DFT results

r2SCAN meta-GGA predicts that AgZrZnSn [Pmmm, orthorhombic] (keeping the MgZrZnSn lattice) has an intrinsic resistivity at 300 K of 18.1 micro-ohm cm.
r2SCAN meta-GGA gives Sc₂Ni₂Zn [Immm, orthorhombic] an intrinsic resistivity at 300 K of 20.6 micro-ohm cm.
r2SCAN meta-GGA gives Sr2TiAlO6 [Fm-3m] (on the lattice of Sr2ZrAlO6) an intrinsic resistivity at 300 K of 54.2 micro-ohm cm.
r2SCAN meta-GGA predicts that Nb2IrAl3 [P63/mmc] has an intrinsic resistivity at 300 K of 47.4 micro-ohm cm.
r2SCAN meta-GGA gives LaRu2Sb2 [I4/mmm] an intrinsic resistivity at 300 K of 29.7 micro-ohm cm.
r2SCAN meta-GGA gives V₃Pd₄ [P6/mmm, hexagonal] an intrinsic resistivity at 300 K of 32.3 micro-ohm cm.
r2SCAN meta-GGA predicts that Li₂Cu [I4/mmm, tetragonal] has an intrinsic resistivity at 300 K of 9.5 micro-ohm cm.
In the lab, Pd (Fm-3m) shows a resistivity of 10.8 μΩ cm (293 K). DFT (PBEsol) predicts that Pd has an intrinsic resistivity at 300 K of 8.0 micro-ohm cm.
DFT (PBEsol) gives Ti4AuGaC2 [P-6m2] an intrinsic resistivity at 300 K of 42.7 micro-ohm cm.
DFT (PBEsol) predicts that Nb3Si2 [P4/mbm] has an intrinsic resistivity at 300 K of 45.8 micro-ohm cm.
DFT (PBEsol) predicts that BaInCu₂ [R3m, rhombohedral] has an intrinsic resistivity at 300 K of 25.3 micro-ohm cm.
DFT (PBEsol) gives ordered ScGa₀.₅Al₁.₅ [R3̄m, rhombohedral] an intrinsic resistivity at 300 K of 20.1 micro-ohm cm.